According to r²SCAN+rVV10, PbTiSnO₆ (space group P-1, No. 2) has a shear modulus of 77 GPa and a Young's modulus E of 202 GPa.
According to r2SCAN, BiReO₄ (space group Cmcm, No. 63) has a shear modulus of 68 GPa and a Young's modulus E of 177 GPa.